DFT results

FeCoAlB2 (Amm2) was studied in r²SCAN, where its ρλ figure of merit along the worst transport axis equals 35.0 ×10⁻¹⁶ Ω m² and its spin polarisation of the current equals 64 %.